Calculated properties

monoclinic HfO2 in P21/c, Sn-Zr pair (SnHf–ZrHf) / r²SCAN / metastable (0/-1) acceptor level above the valence band 3.99 eV / metastable (-1/-2) double acceptor level above the valence band 3.60 eV